Calculated properties

Cs3Cu2Cl7 (cesium copper chloride) [Ccce, #68] / r2SCAN+rVV10 shifted to the HSE06 gap / index of refraction along a at a wavelength of 589 nm 1.99 / refractive index for 589 nm light polarised parallel to the b-axis 2.37 / nc(589 nm) 1.99
CaCuAu4 [C2/m] / r2SCAN meta-GGA / atomic volume 19 Å3/atom